Relaxed structures from a DFT study of interstitial Ru at the 30° Shockley partial in Si (Fd-3m)

They can include metastable forms and reference structures, such as a clean host or a free molecule. Learned potentials proposed many of the starting structures, and made any amorphous part.

The defect in the dipole's cell (RuSi576, charge -1, net moment 1 μB), relaxed in r2SCAN:
577
Lattice="20.5541 -18.8822 0.9265 19.5229 18.8822 -0.7957 0 0 15.3992" pbc="T T T"
Si 11.991 9.029 -0.326
Si 27.569 9.822 -0.255
Si 16.5 5.889 -0.154
Si 25.387 6.669 -0.166
Si 25.363 9.019 -0.179
Si 14.23 9.816 -0.209
Si 14.251 12.185 -0.197
Si 16.552 3.533 -0.086
Si 23.232 3.53 -0.067
Si 23.176 5.883 -0.121
Si 18.725 6.67 -0.124
Si 18.704 9.027 -0.142
Si 20.928 9.809 -0.134
Si 20.934 12.166 -0.107
Si 16.492 12.966 -0.124
Si 23.155 12.95 -0.13
Si 16.54 15.329 -0.054
Si 23.188 15.307 -0.065
Si 21.023 2.742 -0.045
Si 18.787 16.113 -0.022
Si 12.379 -0.41 0.142
Si 18.917 -0.396 0.081
Si 14.551 0.39 0.068
Si 21.123 0.388 0.062
Si 25.756 -2.743 0.238
Si 12.421 -2.777 0.268
Si 10.287 -6.034 0.441
Si 10.282 -3.725 0.439
Si 30.28 -3.563 0.373
Si 30.968 -0.816 0.361
Si 30.29 -5.929 0.488
Si 8.047 -6.728 0.561
Si 5.873 -2.773 0.673
Si 32.561 -2.848 0.659
Si 5.948 -0.392 0.85
Si 3.783 0.409 0.943
Si 39.529 -0.401 1.077
Si 37.334 0.398 1.119
Si 4.061 2.764 1.165
Si 6.33 3.529 1.244
Si 6.375 5.893 1.318
Ru 32.919 -0.639 1.397
Si 33.134 3.622 1.454
Si 33.137 5.954 1.492
Si 8.625 6.646 1.516
Si 28.709 6.708 1.623
Si 28.691 9.048 1.64
Si 10.876 9.838 1.574
Si 9.184 -0.623 1.719
Si 10.95 2.694 1.679
Si 30.946 2.835 1.71
Si 13.136 5.88 1.676
Si 26.511 5.893 1.747
Si 15.354 9.034 1.728
Si 13.174 3.517 1.76
Si 26.558 3.539 1.8
Si 19.844 5.883 1.81
Si 15.367 6.671 1.754
Si 22.062 6.665 1.803
Si 22.037 9.018 1.788
Si 17.586 9.816 1.778
Si 24.254 9.8 1.754
Si 24.251 12.149 1.776
Si 17.599 12.178 1.803
Si 19.83 12.959 1.825
Si 28.945 -0.322 1.939
Si 24.478 0.39 1.949
Si 17.682 2.745 1.861
Si 24.357 2.744 1.858
Si 19.9 3.528 1.868
Si 19.876 15.317 1.895
Si 22.104 16.109 1.882
Si 15.598 -0.399 2.041
Si 22.274 -0.398 1.982
Si 11.245 0.368 2.038
Si 17.804 0.392 2.003
Si 17.958 -16.113 2.103
Si 20.183 -15.317 2.084
Si 20.18 -3.533 2.111
Si 15.725 -2.753 2.128
Si 22.398 -2.751 2.114
Si 20.239 -12.959 2.156
Si 15.824 -12.15 2.212
Si 22.468 -12.176 2.169
Si 15.823 -9.803 2.235
Si 22.488 -9.815 2.197
Si 18.039 -9.021 2.195
Si 24.72 -9.035 2.241
Si 18.016 -6.669 2.181
Si 24.714 -6.67 2.218
Si 13.569 -5.904 2.247
Si 20.234 -5.887 2.168
Si 13.527 -3.551 2.194
Si 26.924 -3.509 2.196
Si 26.948 -5.88 2.289
Si 9.167 -2.883 2.33
Si 29.163 -2.69 2.259
Si 29.199 -9.854 2.397
Si 11.388 -9.065 2.357
Si 11.374 -6.727 2.376
Si 31.132 0.598 2.434
Si 31.448 -6.664 2.454
Si 6.941 -5.957 2.504
Si 6.958 -3.618 2.548
Si 33.684 -5.861 2.631
Si 33.716 -3.463 2.677
Si 7.254 0.366 2.699
Si 35.983 -2.724 2.79
Si 2.711 -0.405 2.861
Si 0.52 0.402 2.912
Si 36.175 -0.354 3.017
Si 34.018 0.566 3.145
Si 7.476 2.706 3.151
Si 34.218 2.878 3.375
Si 32.032 6.721 3.44
Si 9.747 3.433 3.536
Si 9.753 5.825 3.475
Si 11.993 9.03 3.526
Si 29.807 3.71 3.569
Si 29.795 6.02 3.562
Si 11.989 6.649 3.574
Si 14.226 9.83 3.635
Si 27.584 9.808 3.591
Si 14.239 12.206 3.644
Si 14.319 2.736 3.726
Si 27.668 2.767 3.727
Si 16.495 5.885 3.695
Si 23.186 5.882 3.726
Si 18.721 6.669 3.725
Si 25.397 6.673 3.678
Si 18.704 9.027 3.705
Si 25.369 9.023 3.668
Si 20.929 9.81 3.714
Si 20.94 12.168 3.738
Si 16.482 12.977 3.722
Si 23.164 12.952 3.716
Si 27.736 0.4 3.848
Si 21.031 2.743 3.802
Si 16.545 3.527 3.765
Si 23.24 3.528 3.78
Si 16.526 15.342 3.79
Si 23.21 15.311 3.778
Si 18.773 16.117 3.831
Si 18.958 -0.395 3.92
Si 25.553 -0.394 3.909
Si 14.44 0.387 3.948
Si 21.162 0.39 3.902
Si 21.272 -16.112 4
Si 23.514 -15.32 4.024
Si 19.058 -2.748 4.025
Si 12.227 -0.428 4.048
Si 16.909 -15.273 4.06
Si 23.575 -12.96 4.097
Si 16.931 -12.928 4.122
Si 19.146 -12.153 4.091
Si 19.152 -9.8 4.118
Si 21.374 -9.023 4.119
Si 21.355 -6.668 4.102
Si 16.903 -5.889 4.107
Si 23.58 -5.891 4.127
Si 16.849 -3.537 4.053
Si 23.536 -3.535 4.057
Si 12.414 -2.774 4.125
Si 25.761 -2.743 4.09
Si 25.817 -12.184 4.16
Si 25.845 -9.816 4.179
Si 14.713 -9.026 4.171
Si 14.693 -6.677 4.16
Si 28.098 -6.649 4.242
Si 12.508 -9.831 4.255
Si 28.085 -9.032 4.292
Si 10.243 -5.914 4.297
Si 30.336 -5.821 4.336
Si 10.223 -3.553 4.302
Si 30.363 -3.425 4.262
Si 8.045 -6.727 4.41
Si 5.914 -2.792 4.514
Si 32.635 -2.67 4.624
Si 6.129 -0.43 4.637
Si 3.922 0.392 4.744
Si 39.466 -0.396 4.946
Si 30.932 0.623 4.864
Si 37.265 0.41 4.998
Si 4.082 2.757 5.003
Si 33.013 -0.346 5.075
Si 6.344 3.521 5.076
Si 6.385 5.89 5.158
Si 33.128 3.661 5.311
Si 30.932 2.891 5.426
Si 33.134 5.986 5.36
Si 8.631 6.65 5.359
Si 10.875 9.851 5.42
Si 10.922 2.68 5.544
Si 13.128 5.869 5.529
Si 28.701 6.723 5.521
Si 28.688 9.059 5.515
Si 13.159 3.501 5.614
Si 26.551 3.544 5.649
Si 26.504 5.898 5.603
Si 15.36 6.666 5.601
Si 22.065 6.664 5.648
Si 15.352 9.032 5.569
Si 22.038 9.017 5.634
Si 17.585 9.814 5.623
Si 24.253 9.798 5.602
Si 24.248 12.146 5.629
Si 17.6 12.177 5.642
Si 28.969 -0.356 5.737
Si 17.688 2.744 5.705
Si 24.352 2.745 5.715
Si 19.903 3.528 5.714
Si 19.847 5.883 5.655
Si 19.834 12.958 5.668
Si 19.885 15.316 5.734
Si 22.115 16.11 5.72
Si 15.633 -0.4 5.846
Si 17.829 0.392 5.824
Si 24.459 0.391 5.831
Si 20.182 -15.315 5.943
Si 22.259 -0.398 5.854
Si 17.953 -16.107 5.968
Si 20.236 -12.956 6.009
Si 22.465 -12.171 6.023
Si 22.488 -9.811 6.048
Si 18.041 -9.017 6.049
Si 18.016 -6.666 6.036
Si 20.233 -5.886 6.021
Si 13.532 -3.555 6.043
Si 20.18 -3.532 5.962
Si 15.73 -2.753 5.969
Si 22.398 -2.751 5.965
Si 11.089 0.348 5.988
Si 15.829 -12.142 6.064
Si 15.824 -9.796 6.089
Si 24.721 -9.031 6.093
Si 24.717 -6.668 6.067
Si 13.575 -5.906 6.089
Si 26.95 -5.877 6.138
Si 26.923 -3.509 6.053
Si 29.158 -2.692 6.12
Si 29.203 -9.848 6.244
Si 11.387 -9.064 6.185
Si 11.377 -6.728 6.178
Si 31.446 -6.646 6.303
Si 9.142 -2.874 6.308
Si 6.935 -5.96 6.358
Si 6.941 -3.623 6.426
Si 33.689 -5.877 6.497
Si 33.724 -3.504 6.569
Si 7.091 0.394 6.649
Si 35.99 -2.749 6.665
Si 2.768 -0.402 6.651
Si 0.573 0.402 6.713
Si 36.162 -0.386 6.935
Si 9.141 -0.621 6.962
Si 7.447 2.724 7.02
Si 33.961 0.433 7.091
Si 34.163 2.796 7.201
Si 9.745 5.831 7.326
Si 32.025 6.739 7.304
Si 9.731 3.443 7.39
Si 29.85 3.565 7.42
Si 29.827 5.922 7.412
Si 11.984 6.651 7.422
Si 11.992 9.032 7.37
Si 27.568 9.824 7.445
Si 16.503 5.885 7.537
Si 25.386 6.671 7.531
Si 25.362 9.02 7.519
Si 14.231 9.816 7.483
Si 14.254 12.186 7.496
Si 14.333 2.735 7.571
Si 27.663 2.77 7.575
Si 16.553 3.53 7.609
Si 23.232 3.529 7.632
Si 23.176 5.883 7.577
Si 18.726 6.67 7.571
Si 18.705 9.028 7.552
Si 20.93 9.808 7.562
Si 20.935 12.166 7.587
Si 16.497 12.959 7.572
Si 23.156 12.95 7.566
Si 16.553 15.319 7.644
Si 23.189 15.307 7.631
Si 25.632 -0.392 7.744
Si 27.84 0.422 7.67
Si 21.023 2.742 7.654
Si 18.797 16.11 7.677
Si 21.288 -16.113 7.844
Si 12.379 -0.411 7.841
Si 18.92 -0.395 7.78
Si 14.551 0.388 7.767
Si 21.127 0.388 7.76
Si 16.864 -15.308 7.914
Si 23.529 -15.323 7.864
Si 23.581 -12.963 7.941
Si 19.132 -12.169 7.943
Si 16.841 -3.534 7.904
Si 23.535 -3.532 7.908
Si 19.049 -2.748 7.875
Si 25.761 -2.744 7.943
Si 16.91 -12.952 7.975
Si 25.823 -12.192 8.004
Si 19.146 -9.812 7.968
Si 25.845 -9.822 8.027
Si 14.707 -9.026 8.025
Si 21.37 -9.029 7.97
Si 14.682 -6.677 8.014
Si 21.356 -6.671 7.951
Si 16.893 -5.887 7.959
Si 23.582 -5.89 7.976
Si 12.421 -2.778 7.967
Si 12.49 -9.803 8.114
Si 28.084 -9.038 8.142
Si 28.089 -6.657 8.094
Si 10.287 -6.034 8.142
Si 10.282 -3.726 8.139
Si 30.329 -3.438 8.133
Si 30.324 -5.831 8.193
Si 8.046 -6.726 8.261
Si 5.874 -2.774 8.371
Si 32.601 -2.709 8.509
Si 5.949 -0.393 8.544
Si 3.785 0.409 8.635
Si 39.557 -0.405 8.767
Si 37.37 0.4 8.819
Si 4.062 2.763 8.864
Si 6.331 3.529 8.942
Si 32.831 -0.376 9.006
Si 6.376 5.894 9.017
Si 33.12 3.612 9.168
Si 33.133 5.951 9.202
Si 8.625 6.647 9.213
Si 28.7 6.723 9.334
Si 28.687 9.06 9.347
Si 10.875 9.839 9.268
Si 9.182 -0.624 9.418
Si 10.949 2.693 9.377
Si 30.911 2.875 9.382
Si 13.137 5.876 9.371
Si 26.505 5.9 9.448
Si 15.371 6.659 9.445
Si 15.362 9.016 9.413
Si 13.174 3.514 9.457
Si 26.552 3.547 9.504
Si 19.843 5.884 9.508
Si 22.062 6.665 9.502
Si 22.036 9.019 9.486
Si 17.59 9.809 9.474
Si 24.253 9.801 9.453
Si 24.25 12.15 9.475
Si 17.605 12.169 9.499
Si 19.835 12.954 9.522
Si 17.682 2.746 9.56
Si 24.354 2.746 9.56
Si 19.9 3.529 9.567
Si 19.883 15.311 9.595
Si 22.11 16.106 9.581
Si 15.598 -0.398 9.741
Si 22.275 -0.397 9.681
Si 28.833 -0.368 9.677
Si 11.244 0.367 9.737
Si 17.804 0.393 9.701
Si 24.481 0.391 9.652
Si 17.965 -16.113 9.807
Si 20.19 -15.318 9.785
Si 20.175 -3.533 9.808
Si 15.725 -2.752 9.828
Si 22.391 -2.751 9.81
Si 20.239 -12.961 9.856
Si 15.821 -12.154 9.918
Si 22.468 -12.178 9.869
Si 15.821 -9.806 9.938
Si 22.486 -9.818 9.897
Si 18.036 -9.024 9.896
Si 24.718 -9.039 9.94
Si 18.014 -6.671 9.881
Si 24.708 -6.677 9.917
Si 13.569 -5.902 9.948
Si 20.231 -5.888 9.868
Si 13.527 -3.55 9.895
Si 26.901 -3.524 9.91
Si 26.939 -5.888 9.992
Si 9.166 -2.883 10.03
Si 29.125 -2.7 9.992
Si 30.904 0.612 9.98
Si 29.2 -9.853 10.095
Si 11.386 -9.058 10.067
Si 11.373 -6.721 10.081
Si 31.45 -6.66 10.15
Si 6.94 -5.957 10.205
Si 6.957 -3.618 10.248
Si 33.699 -5.904 10.341
Si 33.74 -3.536 10.415
Si 7.25 0.364 10.397
Si 36.011 -2.771 10.506
Si 2.723 -0.407 10.556
Si 0.536 0.397 10.61
Si 36.297 -0.416 10.733
Si 34.13 0.372 10.854
Si 7.474 2.704 10.85
Si 34.2 2.755 11.039
Si 9.745 3.429 11.233
Si 9.751 5.819 11.172
Si 32.032 6.71 11.151
Si 11.993 9.017 11.218
Si 29.8 3.706 11.278
Si 29.792 6.017 11.265
Si 11.987 6.64 11.269
Si 14.237 9.786 11.324
Si 27.582 9.81 11.299
Si 14.263 12.142 11.331
Si 14.319 2.737 11.425
Si 27.658 2.767 11.427
Si 16.495 5.885 11.394
Si 23.183 5.884 11.427
Si 18.721 6.668 11.425
Si 25.394 6.677 11.38
Si 18.704 9.026 11.406
Si 25.366 9.027 11.369
Si 20.929 9.809 11.414
Si 20.941 12.167 11.44
Si 16.493 12.95 11.425
Si 23.164 12.951 11.417
Si 21.029 2.744 11.503
Si 16.545 3.527 11.464
Si 23.239 3.53 11.482
Si 16.541 15.31 11.507
Si 23.21 15.31 11.48
Si 18.783 16.105 11.532
Si 18.956 -0.394 11.619
Si 25.541 -0.393 11.622
Si 14.44 0.387 11.648
Si 21.159 0.391 11.6
Si 27.721 0.404 11.59
Si 21.274 -16.116 11.702
Si 23.515 -15.323 11.723
Si 19.056 -2.748 11.725
Si 12.226 -0.427 11.747
Si 16.882 -15.318 11.759
Si 16.915 -12.961 11.822
Si 23.573 -12.964 11.797
Si 19.134 -12.173 11.791
Si 19.143 -9.816 11.817
Si 21.366 -9.034 11.818
Si 21.347 -6.677 11.801
Si 16.902 -5.891 11.807
Si 23.572 -5.898 11.826
Si 16.848 -3.538 11.753
Si 23.515 -3.54 11.755
Si 12.413 -2.772 11.825
Si 25.73 -2.744 11.79
Si 25.815 -12.19 11.859
Si 25.841 -9.822 11.879
Si 14.712 -9.028 11.873
Si 14.692 -6.679 11.861
Si 28.089 -6.663 11.941
Si 12.509 -9.838 11.959
Si 28.081 -9.043 11.992
Si 10.241 -5.91 12
Si 30.327 -5.845 12.036
Si 10.222 -3.55 12.003
Si 30.342 -3.454 11.971
Si 8.043 -6.725 12.115
Si 5.914 -2.793 12.215
Si 32.626 -2.721 12.332
Si 6.128 -0.43 12.339
Si 3.919 0.389 12.448
Si 30.98 0.584 12.437
Si 39.499 -0.408 12.649
Si 37.311 0.389 12.716
Si 4.079 2.753 12.704
Si 33.051 -0.403 12.786
Si 6.342 3.516 12.776
Si 6.381 5.883 12.858
Si 33.148 3.581 13.005
Si 33.143 5.927 13.049
Si 30.943 2.838 13.103
Si 8.627 6.638 13.058
Si 10.871 9.822 13.114
Si 10.921 2.68 13.244
Si 13.127 5.868 13.229
Si 28.706 6.709 13.231
Si 28.691 9.049 13.218
Si 13.159 3.501 13.314
Si 26.55 3.551 13.349
Si 26.503 5.901 13.303
Si 15.361 6.662 13.304
Si 22.063 6.665 13.35
Si 15.353 9.025 13.276
Si 22.035 9.018 13.336
Si 17.587 9.809 13.327
Si 24.252 9.798 13.305
Si 24.246 12.147 13.332
Si 17.686 2.747 13.407
Si 24.352 2.746 13.416
Si 19.902 3.529 13.416
Si 19.845 5.884 13.357
Si 17.604 12.169 13.352
Si 19.835 12.955 13.372
Si 19.886 15.313 13.44
Si 22.116 16.108 13.423
Si 15.632 -0.399 13.546
Si 29.041 -0.368 13.468
Si 17.828 0.394 13.524
Si 24.445 0.391 13.535
Si 20.176 -15.321 13.642
Si 22.249 -0.4 13.555
Si 17.95 -16.123 13.669
Si 20.232 -12.964 13.709
Si 22.461 -12.177 13.722
Si 22.482 -9.818 13.746
Si 18.036 -9.026 13.748
Si 18.013 -6.673 13.735
Si 20.229 -5.89 13.721
Si 13.532 -3.554 13.742
Si 20.175 -3.535 13.663
Si 26.89 -3.524 13.737
Si 15.73 -2.753 13.67
Si 22.39 -2.753 13.667
Si 11.088 0.349 13.688
Si 15.824 -12.16 13.763
Si 15.821 -9.81 13.787
Si 24.714 -9.04 13.791
Si 24.707 -6.677 13.765
Si 13.574 -5.906 13.789
Si 26.939 -5.891 13.836
Si 29.119 -2.722 13.809
Si 29.195 -9.865 13.942
Si 11.387 -9.065 13.884
Si 11.377 -6.729 13.877
Si 31.441 -6.686 13.993
Si 9.14 -2.872 14.009
Si 6.933 -5.959 14.06
Si 6.94 -3.621 14.128
Si 33.701 -5.966 14.164
Si 33.742 -3.63 14.211
Si 35.98 -2.766 14.357
Si 2.767 -0.404 14.36
Si 0.571 0.396 14.427
Si 7.089 0.394 14.352
Si 36.148 -0.399 14.614
Si 9.14 -0.62 14.664
Si 7.446 2.724 14.721
Si 33.927 0.315 14.901
Si 34.159 2.703 14.91
Si 9.744 5.829 15.028
Si 32.032 6.716 14.986
Si 9.731 3.442 15.091
Si 29.877 3.504 15.127
Si 29.843 5.877 15.11
Si 11.984 6.649 15.124
Si 14.332 2.737 15.272
Si 27.667 2.766 15.267
Si 25.626 -0.39 15.439
Si 27.834 0.423 15.363
Si 21.282 -16.118 15.545
Si 16.841 -15.331 15.612
Si 23.522 -15.329 15.564
Si 23.573 -12.971 15.64
Si 19.126 -12.177 15.642
Si 16.84 -3.536 15.604
Si 23.533 -3.534 15.608
Si 19.049 -2.749 15.577
Si 16.905 -12.971 15.674
Si 25.814 -12.206 15.704
Si 19.144 -9.818 15.668
Si 25.831 -9.842 15.726
Si 14.706 -9.032 15.721
Si 21.367 -9.032 15.669
Si 14.681 -6.682 15.712
Si 21.355 -6.675 15.651
Si 16.892 -5.89 15.658
Si 23.581 -5.892 15.676
Si 12.492 -9.82 15.802
Si 28.065 -9.071 15.841
Si 28.059 -6.702 15.79
